First-principles data

Q: What does vdW-DF-cx give for CaAgSb [F-43m, no. 216]?
A: The lowest optical phonon at the zone centre (negative if imaginary) is 128.8 cm⁻¹.

Q: What does DFT-r2SCAN give for RbCdYBr6 [P312, no. 149]?
A: The volume is 38.1 Å³/atom.

Task: estimate the r2SCAN+D3(BJ) result for MgSeO4 (magnesium selenate) [Pmn2_1, no. 31].
Answer: mean electron mass 0.51 m_e

Q: What does DFT-PBEsol give for LiRhS2 [P-3m1] (+3% shear strain between [0001] and [1-100])?
A: The lowest optical phonon at the zone centre (negative if imaginary) is 162.6 cm⁻¹.

Q: What does r2SCAN+D3(BJ) give for 2H-tungsten diselenide [P6_3/mmc, no. 194] (+2.25% (0001) biaxial strain, out-of-plane dimension fixed)?
A: The mean distance to the nearest neighbour is 2.547 Å, the shortest distance from Se to its first shell of neighbours is 2.547 Å and the longest distance from Se to its first shell of neighbours is 2.547 Å.

Q: What does DFT-r2SCAN give for YScInN3 [P3m1, no. 156] (ε_biax = -2.25% in the (10-10) plane)?
A: The energy relative to the unstrained cell is 17.14 meV/atom and the mean in-plane stress, positive in tension is -9.551 GPa.

Q: What does BEEF-vdW give for TiTaNb2W4 [C2/m, no. 12]?
A: The energy of formation is -0.03 eV/atom.

Task: estimate the DFT (LDA) result for Ga2AlBAs4 [P-42m].
Answer: bulk modulus 87 GPa

Q: What does SCAN give for Ti4V2C3 [P31m, no. 157]?
A: The density of states within about 0.2 eV of the Fermi level is 1.010 states/eV per atom.

Task: estimate the r2SCAN+rVV10 result for WTiSe3Te [P3m1, no. 156] (remark: doubtful: it includes the strain energy of another functional's geometry).
Answer: energy of formation -0.71 eV/atom

Q: What does PET-MAD-S 1.6 (machine-learned potential) give for Al2GeS [I-42d, no. 122] (remark: without LO-TO splitting)?
A: The top optical phonon is 403 cm-1.

Task: estimate the DFT-PBEsol result for Sr2CoCu [R3m].
Answer: bulk modulus 27 GPa

Q: What does DFT-PBEsol give for CaMg2Ga2 [I4/mmm, no. 139] (remark: without LO-TO splitting)?
A: The top optical phonon is 269 cm-1.

Q: What does DFT-r2SCAN give for CaFe2Si2N [I4/mmm, no. 139]?
A: The density is 4.415 g/cm³, the mean distance to the nearest neighbour is 2.062 Å, the lattice constant a is 3.647 Å, the lattice constant c is 12.55 Å and the mean distance from the Fe site to its 4 nearest neighbours is 2.305 Å.

Q: What does revTPSS give for CdZn5Te6 [P-4m2, no. 115]?
A: The calculated smallest direct gap is 1.280 eV.

Q: What does DFT-r2SCAN give for NbAuAl [P6_3/mmc, no. 194]?
A: The density of states within about 0.2 eV of the Fermi level is 0.592 states/eV per atom, the Drude plasma energy (mean over directions) is 3.244 eV, the Drude plasma energy (in the basal plane) is 2.898 eV, the Drude plasma energy (along c) is 3.844 eV, the resistivity times mean free path, ρλ (mean over directions) is 16.96 10⁻¹⁶ Ω m² and the resistivity times mean free path, ρλ (in the basal plane) is 20.79 10⁻¹⁶ Ω m².